crystal	symmetry	method	magnetic moment [μ_B/atom]
Sc2Rh2IrZn	P-3m1	DFT-r2SCAN	0.00